DFT results

Formula, Method, Remark, Inverse interfacial capacitance density in the static limit [m²/F], Relaxed-ion EOT penalty [Å]
P42/mnm MgF2(101) on Fm-3m Pd(111), r2SCAN+rVV10, an idealized interface; this method failed its lab check, -1.7, -0.6
Fd-3m MgAl2O4(100) on P4/mmm TiAl(110), r2SCAN+rVV10, an idealized interface; this method failed its lab check, 0.4, 0.2
"Fm-3m HfO2(110), distorted by relaxation, on Pm-3m NiAl(110)", r2SCAN+rVV10, it rests on a soft mode; an idealized interface; this method failed its lab check, 1.2, 0.4
Nb2O5 (100)/WN (0001), r2SCAN+rVV10, it rests on a soft mode; an idealized interface; this method failed its lab check, 0.1, 0.0
cubic LaAlO3 (110)/TiAl (110), r2SCAN+rVV10, an idealized interface; this method failed its lab check, -1.8, -0.6
tetragonal HfO2 (001)/Cu (100), r2SCAN+rVV10, an idealized interface; this method failed its lab check, 1.1, 0.4
La2Zr2O7 (110)/Pt (110), r2SCAN+rVV10, an idealized interface; this method failed its lab check, 2.7, 0.9
CaZrO3 (010)/WN (10-12), r2SCAN+rVV10, it rests on a soft mode; an idealized interface; this method failed its lab check, -0.4, -0.1